Pa₄NpO₁₀ (#166) by r²SCAN -> mean Bader charge (Pa) 2.76 e, mean Bader charge (Np) 2.24 e, mean Bader charge (O) -1.33 e
MnNi₅Ge (#123) by r²SCAN -> mean Bader charge (Mn) 0.70 e, mean Bader charge (Ni) -0.16 e, mean Bader charge (Ge) 0.11 e
TiPd₅Zn₄ (#123) by r²SCAN -> mean Bader charge (Ti) 1.34 e, mean Bader charge (Pd) -0.63 e, mean Bader charge (Zn) 0.45 e
Ti₂NbMo (#63) by r²SCAN -> mean Bader charge (Ti) 0.81 e, mean Bader charge (Nb) -0.46 e, mean Bader charge (Mo) -1.16 e
glaserite-type K₃ScV₂O₈ by r²SCAN -> mean Bader charge (K) 0.86 e, mean Bader charge (Sc) 2.16 e, mean Bader charge (V) 2.24 e, mean Bader charge (O) -1.15 e
SrAgZn₂ (#31) by r²SCAN -> mean Bader charge (Sr) 1.36 e, mean Bader charge (Ag) -0.72 e, mean Bader charge (Zn) -0.32 e
BaAgGe₂ (#63) by r²SCAN -> mean Bader charge (Ba) 1.28 e, mean Bader charge (Ag) -0.39 e, mean Bader charge (Ge) -0.44 e
Sc3Fe8Zn (R3m) by r²SCAN -> mean Bader charge (Sc) 1.46 e, mean Bader charge (Fe) -0.53 e, mean Bader charge (Zn) -0.16 e
Mg₂PdGa₃ (#194) by r²SCAN -> mean Bader charge (Mg) 1.59 e, mean Bader charge (Pd) -1.51 e, mean Bader charge (Ga) -0.56 e
SrFeGe (#129) by r²SCAN -> mean Bader charge (Sr) 1.29 e, mean Bader charge (Fe) 0.17 e, mean Bader charge (Ge) -1.46 e
Ca8AsP5 (I-4) by r²SCAN -> mean Bader charge (Ca) 1.40 e, mean Bader charge (As) -1.78 e, mean Bader charge (P) -1.89 e
ZrNi₅B₂ (#71) by r²SCAN -> mean Bader charge (Zr) 1.82 e, mean Bader charge (Ni) -0.18 e, mean Bader charge (B) -0.45 e
Mg₅Ga₄Bi (#123) by r²SCAN -> mean Bader charge (Mg) 1.51 e, mean Bader charge (Ga) -1.63 e, mean Bader charge (Bi) -1.05 e
ScIn₃S₆ (#146) by r²SCAN -> mean Bader charge (Sc) 1.90 e, mean Bader charge (In) 1.47 e, mean Bader charge (S) -1.05 e
ZrTaC₂ (#166) by r²SCAN -> mean Bader charge (Zr) 1.96 e, mean Bader charge (Ta) 2.04 e, mean Bader charge (C) -2.00 e
K₃Ag₂PdF₉ (#164) by r²SCAN -> mean Bader charge (K) 0.91 e, mean Bader charge (Ag) 1.02 e, mean Bader charge (Pd) 1.58 e, mean Bader charge (F) -0.71 e